DFT results

dried a-SiO2 slab with a free OH coverage of 1.4 nm⁻² and strained Si exposed at the surface, surface O atom (bonded to Si, and to Si of the adsorbate; 0.9 Å below the adsorbate-free surface's top heavy atom) beside reacted SiF4 (split into F3Si (on O) and F (on Si)), 0.69 nm⁻² coverage by r²SCAN+rVV10 (remark: one small patch, and a learned potential made the glass; the surface is metastable, as it has a lower form; other products may be lower) -> d_O-Si 1.62 angstrom, d(O–Si_ads) 1.57 angstrom